| Compound | Case | Theory | Remark | Log10 of the reaction probability per collision from the gas (300 °C, if the layer doesn't block it) |
|---|---|---|---|---|
| reaction Ru(acac)3* → Ru(acac)2* + acac* on Ru(0001) predosed with 5.7 CO per nm² | 1.59 nm² cell, acac: acetylacetonate | harmonic transition-state theory on rev-vdW-DF2 | this method missed its lab check on clean surfaces' barriers; the path may rise further; any barrier to entering the layer is left out; only an estimate, as no saddle converged; may be too fast, as any rise to the separated fragments isn't counted | 0.0 |
| elementary step CH3CH(CH3)OH* → CH3C(CH3)OH* + H* on CO-covered Ir(111) with 7.8 preadsorbed CO per nm² | A = 1.03 nm² | harmonic transition-state theory on RPBE//rev-vdW-DF2 | the barrier may be too high, as the path starts above the reactants' lowest state; the layer rearranges into a higher form than its reference, and a lower one may exist; the barrier may be too low, as DFT didn't follow the whole path; any barrier to entering the layer is left out; may be too fast, as any rise to the separated fragments isn't counted | -19.5 |
| elementary step MoOF4* → MoF4* + O* on C2H5-covered Mo(110) with 3.6 preadsorbed C2H5 per nm² | A = 1.12 nm² | harmonic transition-state theory on rev-vdW-DF2 | this method missed its lab check on clean surfaces' barriers; may be too fast, as any rise to the separated fragments isn't counted | 0.0 |
| reaction Rh(EtCp)(cod)* → Rh(cod)* + (EtCp)* on Rh(111) precovered with 1.3 (EtCp) per nm² | 1.57 nm² cell, cod: 1,5-cyclooctadiene | harmonic transition-state theory on r2SCAN+rVV10//rev-vdW-DF2 | the same calculation in rev-vdW-DF2 missed its lab check on clean surfaces' barriers; the energy of spin polarization is rev-vdW-DF2's; the path may rise further; any barrier to entering the layer is left out; only an estimate, as no saddle converged; the slab's lower magnetic state isn't used; may be too fast, as any rise to the separated fragments isn't counted | 0.0 |